Computed values

Task: estimate the PBEsol on HSE06 geometries result for a defect pair of a substitutional tin impurity at the silicon site and copper at an interstitial site (Sn_Si–Cu_i) in alpha-quartz silicon(IV) oxide (charge 0, spin 1/2, about C1 symmetry, nucleus: O with 1 Si at 1.61 Å, 1 Cu at 1.97 Å and 1 Sn at 2.10 Å, 2.1 Å from the atom with the most spin) (remark: this charge is never the stable one).
Answer: isotropic ¹⁷O hyperfine constant A_iso -25.1 MHz, anisotropic ¹⁷O hyperfine coupling constant b (A∥ = a + 2b) -2.28 MHz and net spin within the atom's Voronoi cell 0.014 electrons

Task: estimate the PBEsol on HSE06 geometries result for a defect pair of antisite silicon on the hafnium sublattice and an oxygen vacancy (SiHf–VO) in zircon-type hafnium(IV) silicate (charge -1, spin 1/2, about C1 symmetry, nucleus: O with 1 Si at 1.61 Å and 1 Hf at 2.16 Å, 2.38 Å from the atom with the most spin).
Answer: isotropic ¹⁷O hyperfine constant A_iso -85.5 MHz, anisotropic ¹⁷O hyperfine coupling constant b (A∥ = a + 2b) -8.19 MHz, ¹⁷O quadrupole coupling constant 2.66 MHz and net spin within the atom's Voronoi cell 0.069 electrons